First-principles data

Task: estimate the PBEsol ΔSCF on HSE06 geometries result for a Zr atom (bonded to 6 O at 2.10 to 2.30 Å and 1 Cl at 2.42 Å; bonded to the added Cl; 1.7 Å into the orthorhombic Hf0.5Zr0.5O2 from the interface) at an O vacancy with added Cl (charge 0; spin moment 1 μB; 0.6 Å into the orthorhombic Hf0.5Zr0.5O2 from the interface) in a stack of o-phase Hf₀.₅Zr₀.₅O₂(100) on an amorphous SiO₂ layer (remark: atoms' shifts narrowly missed their lab check; one small model of the interface; the alloy is an ordered stand-in; the mean of any spin-split line).
Answer: core-level Zr 3d binding-energy shift (relative to the same atom without the defect) -1.08 eV